{"compound": "amorphous HfO₂ with 6.7 OH/nm²", "system": "(cyclopentadienyl)indium adsorbed on a full inhibitor layer of (dimethylamino)trimethylsilane (bound by SiMe3(NMe2) + H* → SiC3H9* + C2H7N; 2.5 per nm²), 1.19 nm² cell", "method": "transition-state theory on HSE06-D3(BJ)//r2SCAN+rVV10", "remark": "not checked against measurements; one patch of a glass that a learned potential made; with estimated vibrations", "Arrhenius activation energy E_a,des for desorption of the intact molecule, T = 250 °C [eV]": 0.64, "lg(k_des/s⁻¹), molecular desorption, T = 150 °C": 8.5, "lg(k_des/s⁻¹), molecular desorption, T = 250 °C": 9.9, "lg(k_des/s⁻¹), molecular desorption, T = 350 °C": 10.9}
{"compound": "bare TiN(100) surface", "system": "Mo(CO)6 adsorbed on a full inhibitor layer of acetic acid (bound by AcOH → C2H3O2* + ½ H2; 5.6 per nm²), 1.78 nm² cell", "method": "transition-state theory on r2SCAN+rVV10", "remark": "not checked against measurements; with estimated vibrations", "Arrhenius activation energy E_a,des for desorption of the intact molecule, T = 250 °C [eV]": 0.39, "log10 of the attempt frequency for molecular desorption in s⁻¹ at 250 °C": 16.4, "lg(k_des/s⁻¹), molecular desorption, T = 150 °C": 11.8, "lg(k_des/s⁻¹), molecular desorption, T = 250 °C": 12.7}
{"compound": "clean (0001) facet of Ru", "system": "tetrakis(ethylmethylamido)hafnium adsorbed on a full inhibitor layer of pyridine (bound by pyridine → pyridine*; 2.5 per nm²), 1.57 nm² cell", "method": "transition-state theory on optB88-vdW//r2SCAN+rVV10", "remark": "not checked against measurements; with estimated vibrations", "Arrhenius activation energy E_a,des for desorption of the intact molecule, T = 250 °C [eV]": 1.04, "lg(k_des/s⁻¹), molecular desorption, T = 150 °C": 8.0, "lg(k_des/s⁻¹), molecular desorption, T = 250 °C": 10.4, "lg(k_des/s⁻¹), molecular desorption, T = 350 °C": 12.0}